crystal	space group	theory	result
α-Bi₂B₈O₁₅	-	r2SCAN meta-GGA	hole eff. mass (2° from bc-plane normal) 0.82 m0; effective hole mass along a direction tilted 2° from the c axis 4.2 m0
NdCrOS2	C2/m	r2SCAN meta-GGA	hole effective mass along the b axis 0.24 m0; hole eff. mass (3° from bc-plane normal) 0.34 m0; effective hole mass along a direction tilted 3° from the c axis 4.9 m0
orthorhombic Li₂CaCdSb₂	Pmc2₁, no. 26	r2SCAN meta-GGA	a-axis hole mass m_h,a 0.16 m0; hole effective mass along the c axis 0.72 m0; hole effective mass along the b axis 4.4 m0
monoclinic RbLiPuO₃	P2₁/m, no. 11	r2SCAN meta-GGA	hole effective mass along the b axis 0.80 m0; m*_h (2° off [101]) 35 m0
trigonal SrBi₂O₆	P3̄1m, no. 162	r2SCAN meta-GGA	ab-plane hole mass 9.5 m0; hole effective mass along the c axis 2.8 m0
orthorhombic Na₅TlO₄	Pbca, no. 61	r2SCAN meta-GGA	hole effective mass along the c axis 32 m0; a-axis hole mass m_h,a 33 m0; hole effective mass along the b axis 34 m0
triclinic FeP₂O₇	P1̄, no. 2	r²SCAN+U	effective hole mass along a direction 2° from the a axis 2.8 m0; effective mass of holes at 3° to the ab-plane normal 7.9 m0
YBiSn2O7	Imma	r2SCAN meta-GGA	hole effective mass along the c axis 0.84 m0; a-axis hole mass m_h,a 1.9 m0; hole effective mass along the b axis 2.5 m0
Cu2CoO3	Pmmn	r²SCAN+U	a-axis hole mass m_h,a 0.56 m0; hole effective mass along the b axis 6.1 m0; hole effective mass along the c axis 14 m0
Zn2(BO3)Br	R-3c	r2SCAN meta-GGA	ab-plane hole mass 8.7 m0; hole effective mass along the c axis 6.2 m0
monoclinic Tb₂DyYN₄	P2/m, no. 10	r2SCAN meta-GGA	hole effective mass along the b axis 0.48 m0; hole effective mass perpendicular to that direction 0.50 m0
tetragonal Ba₃Tc₂O₇	I4/mmm, no. 139	r2SCAN meta-GGA	ab-plane hole mass 1.8 m0; hole effective mass along the c axis 12 m0
orthorhombic AgCoPdO₄	Imma, no. 74	r²SCAN+U	hole effective mass along the b axis 4.0 m0; a-axis hole mass m_h,a 6.9 m0; hole effective mass along the c axis 8.0 m0
monoclinic Y₃NS₃	P2₁/c, no. 14	r2SCAN meta-GGA	m*_h (8° off [101]) 0.95 m0; hole effective mass along the b axis 1.9 m0; m*_h (11° off [101̄]) 6.3 m0
trigonal Cs₂PoO₃	P3̄, no. 147	r²SCAN+rVV10	ab-plane hole mass 4.8 m0; hole effective mass along the c axis 2.3 m0
orthorhombic La₃O₂F₅	Pnma, no. 62	r2SCAN meta-GGA	a-axis hole mass m_h,a 1.3 m0
monoclinic K₃NdTb₂Te₆	C2/m, no. 12	r²SCAN+rVV10	hole effective mass along the b axis 0.38 m0; a-axis hole mass m_h,a 0.38 m0; effective hole mass along the ab-plane normal 2.1 m0
monoclinic ordered NbIrGe₀.₅Si₀.₅	Pm, no. 6	r2SCAN meta-GGA	m*_h (4° off [101]) 0.73 m0; hole effective mass along the b axis 0.74 m0; m*_h (4° off [101̄]) 0.75 m0
monoclinic LiCa₂IO₆	P2₁/c, no. 14	r2SCAN meta-GGA	hole effective mass along the b axis 9.8 m0; effective hole mass along a direction 2° from the a axis 11 m0; effective mass of holes at 2° to the ab-plane normal 14 m0
Sr2Ti6O11N2	Cm	r2SCAN meta-GGA	hole effective mass along the b axis 4.9 m0; m*_h (20° off [101]) 28 m0
monoclinic K₂TlMoCl₈	P2/m, no. 10	r²SCAN+U+rVV10	hole eff. mass (4° from bc-plane normal) 14 m0
monoclinic K₂MgZrMo₄O₁₆	C2/m, no. 12	r2SCAN meta-GGA	hole effective mass along the b axis 2.8 m0; effective mass of holes at 21° to the ab-plane normal 24 m0
triclinic NpCl₂F₂	P1̄, no. 2	r²SCAN+rVV10	m*_h (8° off [110]) 4.2 m0; m*_h (9° off [11̄0]) 6.8 m0
Sr2Bi2O5	Pnma	r2SCAN meta-GGA	hole effective mass along the c axis 0.49 m0; hole effective mass along the b axis 4.3 m0; a-axis hole mass m_h,a 44 m0
orthorhombic LaOF	Pnma, no. 62	r2SCAN meta-GGA	hole effective mass along the b axis 2.6 m0; a-axis hole mass m_h,a 3.0 m0; hole effective mass along the c axis 11 m0
rhombohedral SnSbSe	R3̄m, no. 166	r²SCAN+rVV10	ab-plane hole mass 0.45 m0; hole effective mass along the c axis 0.59 m0
monoclinic Tl₂ZnCl₂F₂	C2/m, no. 12	r²SCAN+rVV10	effective hole mass along a direction 3° from the a axis 0.80 m0; effective mass of holes at 3° to the ab-plane normal 1.6 m0; hole effective mass along the b axis 3.2 m0
tetragonal SrCaSi	P4/nmm, no. 129	r2SCAN meta-GGA	ab-plane hole mass 1.5 m0; hole effective mass along the c axis 2.4 m0
rhombohedral SrCa₂TeO₆	R3̄, no. 148	r2SCAN meta-GGA	ab-plane hole mass 3.2 m0; hole effective mass along the c axis 4.1 m0
NaCuThTe3	Cmcm	r²SCAN+rVV10	a-axis hole mass m_h,a 0.34 m0; hole effective mass along the c axis 1.5 m0; hole effective mass along the b axis 14 m0
orthorhombic CdAl₄S₇	Pmn2₁, no. 31	r²SCAN+rVV10	hole effective mass along the c axis 3.4 m0; a-axis hole mass m_h,a 3.5 m0; hole effective mass along the b axis 17 m0
monoclinic Na₃Sm₂DySe₆	C2/m, no. 12	r²SCAN+rVV10	a-axis hole mass m_h,a 0.74 m0; hole effective mass along the b axis 0.75 m0; effective hole mass along the ab-plane normal 1.6 m0